Calculated properties

With r²SCAN+rVV10, we obtain for the Cr(Fe) defect (site 2 of 2) in FeSi2 (Cmce, #64) (sublattice concentration 1/8) a ΔE_sub of 1.3 eV.
With GAM, we obtain for the Pt(Cu) defect in AuCuSi (F-43m, #216) (sublattice concentration 1/8) an average DOS within approximately ±0.4 eV of the Fermi level of 0.382 states/eV per atom.
With GGA-PBEsol, we obtain for Ir substituting for Co in TiCoNiZn (I-4m2) (1 in 8) an average DOS within approximately ±0.4 eV of the Fermi level of 0.530 states/eV per atom.
With GGA-PBEsol, we obtain for Ta4Rh5In (P4/mmm) an average DOS within approximately ±0.2 eV of the Fermi level of 0.709 states/eV per atom.
Calculations on the (010) surface of HgZn2SSe2 (Cm, #8) (8.0-Å-thick slab) with WC yield a CBM depth below vacuum of 4.0 eV.
Calculations on the (100) surface of Pt2AgGa2 (P4/mbm) (3.7 Å film) with GGA-PBEsol yield an average DOS within approximately ±0.2 eV of the Fermi level of 0.465 states/eV per atom.
Calculations on Ga substituting for Sn (next to 3 S and 3 Se) in V2Sn2S5Se3 (Pm) (1 in 4) with r²SCAN+D3(BJ) yield an a of 6.366 Å, a unit-cell parameter b of 3.478 Å, a cell length c of 11.60 Å, a ⟨dNN⟩ (dopant site, 6-fold coordination) of 2.595 Å and a volumetric strain based on volume per atom of -1.001 %.
With HSE, we obtain for the (100) surface of CdZnO2 (Pna21, #33) (8.8-Å-thick slab) a mean nearest-neighbour (NN) spacing of 1.961 Å, a height difference between the highest and lowest nuclei in the film of 7.049 Å and a shortest interatomic distance of 1.846 Å.
Calculations on Rb2MnCl5Br (I4mm) with SCAN+rVV10 yield a maximum site-projected spin moment of 2.998 μ_B.
With r²SCAN, we obtain for Ti4TaNb3Ru8 (R-3m, #166) an a of 4.402 Å and a cell length c of 43.20 Å.
With HISS, we obtain for the neutral Va(O) defect (4-fold site) in LiNi2IO6 (R3, #146) (calculated in a cell of 40 atoms) a calculated largest energy gap near the Fermi level of 1.698 eV, a calculated occupied-unoccupied gap of 1.698 eV, a total spin magnetic moment of the cell of 0.000 μ_B and a maximum site-projected spin moment of 1.732 μ_B.
Calculations on CaAuGa (C2/m, #12) with r²SCAN yield an average DOS within approximately ±0.2 eV of the Fermi level of 0.434 states/eV per atom.
Calculations on the neutral Va(Se) defect (site 1 of 3) in Hg3Se2Te (Pmm2, #25) (pure-element reservoirs, 24-atom supercell) with HSE (remark: doubtful: it includes the strain energy of another functional's geometry) yield a formation enthalpy of 1.8 eV.
With GGA-PBEsol, we obtain for HoNiBi (F-43m) a volume per atom of 22 Å³ per atom.
With revM11, we obtain for the neutral Cu(i) defect in PtS2O8 (C2/m, #12) (calculated in a cell of 33 atoms) a calculated largest energy gap near the Fermi level of 8.141 eV, a calculated occupied-unoccupied gap of 8.141 eV, a total spin magnetic moment of the cell of 1 μ_B and a maximum site-projected spin moment of 0.671 μ_B.
With HSE, we obtain for a potassium-for-rubidium substitution in RbH2SeI (Pmma, No. 51) (1 of 8 replaced) an a of 10.19 Å, a unit-cell parameter b of 5.181 Å and a ⟨dNN⟩ (dopant site, 10-fold coordination) of 3.811 Å.
Calculations on the neutral Va(K) defect in K2ZrTaO6 (Fm-3m, #225) (calculated in a cell of 30 atoms) with r²SCAN yield a mean outward NN displacement Δr around the defect of 0.032 Å and a max. displacement of host atoms of 0.049 Å.
With r²SCAN, we obtain for the (100) surface of Mg8Bi (I4/mmm, #139) (19.4-Å-thick slab) a mean nearest-neighbour (NN) spacing of 3.137 Å, a height difference between the highest and lowest nuclei in the film of 17.71 Å and a shortest interatomic distance of 3.107 Å.
With r²SCAN+D3(BJ), we obtain for NbMo3S3Se5 (Cm, #8) an a of 25.96 Å, a unit-cell parameter b of 3.297 Å and a cell length c of 5.704 Å.
With r²SCAN, we obtain for the Mg(Cu) defect (6-fold site) in CuFeSe2 (P-42m, #111) (sublattice concentration 1/8) (remark: doubtful) a total spin magnetic moment of the cell of 0.913 μ_B.
Calculations on CaNiAsN (P4/nmm, #129) with r²SCAN yield an a of 3.691 Å, a cell length c of 8.664 Å, a crystallographic density Dx of 5.282 g/cc, a mean nearest-neighbour (NN) spacing of 2.062 Å and a shortest interatomic distance of 1.803 Å.
Calculations on the neutral Va(Pt) defect (6-fold site) in La2Pt6Pd2P (Cm, #8) (calculated in a cell of 33 atoms) with r²SCAN yield an average DOS within approximately ±0.4 eV of the Fermi level of 0.438 states/eV per atom.
With r²SCAN+rVV10, we obtain for the Ta(V) defect in WTiV2O8 (Cmmm, #65) (sublattice concentration 1/4) an average DOS within approximately ±0.4 eV of the Fermi level of 0.272 states/eV per atom, a spin polarization near the Fermi level of 72.21 %, a total spin magnetic moment of the cell of 6.006 μ_B and a maximum site-projected spin moment of 1.766 μ_B.
Calculations on the (100) surface of CsAuH3 (I4/mmm, #139) (6.2-Å-thick slab) with GGA-PBEsol yield an E_vac − E_VBM of 4.8 eV.
With HISS, we obtain for the (010) surface of AlSb (Cm, #8) (6.4-Å-thick slab) (remark: doubtful: it includes the strain energy of another functional's geometry) a surface formation energy of 0.3 J m⁻².
With r²SCAN+SOC, we obtain for the (001) surface of ZrTa5Ru6 (P2/m, #10) (20.4-Å-thick slab) an E_vac − EF of 4.7 eV.
Calculations on La2YScO6 (Pm, #6) with M06-HF yield a calculated largest energy gap near the Fermi level of 11.97 eV and a calculated occupied-unoccupied gap of 11.97 eV.
Calculations on the As(N) defect in Ga3AlN3P (R3m, #160) (sublattice concentration 1/12) with HISS yield a calculated occupied-unoccupied gap of 0.873 eV.
With HSE, we obtain for a (110) film of SrZrPt2 (about 10 Å thick (on the ordered crystal's own axes), with Ca for the outermost Sr) an average DOS within approximately ±0.2 eV of the Fermi level of 0.490 states/eV per atom.
With GGA-PBEsol, we obtain for the Ag(Au) defect (next to 5 Au and 6 Cu) in Au6Cu5 (Immm, #71) (sublattice concentration 1/18) a ΔE_sub of 0.2 eV.
With r²SCAN, we obtain for the Cl(Se) defect in Y2TeSe (R3m, #160) (sublattice concentration 1/7) a ΔE_sub of 1.6 eV.
Calculations on KNaLi2Ti2Cr2Se8 (C2/m, #12) with r²SCAN yield a maximum site-projected spin moment of 3.255 μ_B and a mixing energy relative to NaLiTiCrSe4 and KLiTiCrSe4 in the P2/m structure of 4.390 meV/atom.